## trigonal Sn2SeTe3 (P3m1)
rev-vdW-DF2 results
density ρ: 6.325 g cm⁻³
mean nearest-neighbour distance: 2.979 angstrom
a: 4.077 angstrom
length of lattice vector c: 12.75 angstrom
average nearest-neighbor distance at the 6-coordinate Sn site: 3.074 angstrom

## tetragonal Ta3W2Al5 (P4/mmm)
PBEsol results
density ρ: 10.92 g cm⁻³
mean nearest-neighbour distance: 2.773 angstrom
a: 2.773 angstrom
length of lattice vector c: 20.67 angstrom
average nearest-neighbor distance at the 12-coordinate Al site: 2.824 angstrom

## monoclinic ZrWN (Cm)
r2SCAN results
density ρ: 11.60 g cm⁻³
mean nearest-neighbour distance: 2.128 angstrom
a: 5.365 angstrom
b-axis lattice constant: 9.230 angstrom
length of lattice vector c: 5.015 angstrom
conventional-cell β: 90.09 deg

## rhombohedral PbSrZr2O6 (R3m)
PBEsol results
density ρ: 6.626 g cm⁻³
mean nearest-neighbour distance: 2.132 angstrom
a: 5.850 angstrom
length of lattice vector c: 14.54 angstrom
average nearest-neighbor distance at the 3-coordinate Sr site: 2.606 angstrom

## monoclinic PtAgCu4 (Cm)
PBE results
density ρ: 11.30 g cm⁻³
mean nearest-neighbour distance: 2.579 angstrom
a: 8.543 angstrom
b-axis lattice constant: 3.824 angstrom
length of lattice vector c: 5.327 angstrom
conventional-cell β: 109.8 deg

## rhombohedral Ga3Al2P3Sb2 (R3m)
PBEsol results
density ρ: 4.230 g cm⁻³
mean nearest-neighbour distance: 2.417 angstrom
a: 4.044 angstrom
length of lattice vector c: 49.86 angstrom
average nearest-neighbor distance at the 4-coordinate P site: 2.419 angstrom

## monoclinic GaAl3N4 (Pm), Pm ordering, 33% unlike pairs
PBE results
density ρ: 3.931 g cm⁻³
mean nearest-neighbour distance: 1.909 angstrom
a: 5.082 angstrom
b-axis lattice constant: 3.150 angstrom
length of lattice vector c: 10.91 angstrom
conventional-cell β: 90.03 deg

## rhombohedral NaLiBi2O6 (R3)
PBE results
density ρ: 6.888 g cm⁻³
mean nearest-neighbour distance: 2.140 angstrom
a: 5.596 angstrom
length of lattice vector c: 14.50 angstrom
average nearest-neighbor distance at the 3-coordinate Bi site: 2.120 angstrom